Ta10VMo (C2/m) | r2SCAN meta-GGA | mean Mo-site bond distance (CN = 8): 2.785 Å
TaMoW₂ (#10) | r2SCAN meta-GGA | mean Mo-site bond distance (CN = 8): 2.759 Å